[ωB97X-D3(BJ)] gaseous NbCl4(NHMe)⁻, doublet, anion of: tetrachloro(methylamido)niobium: widest angle at niobium between Nb–Cl and Nb–N bonds = 114 deg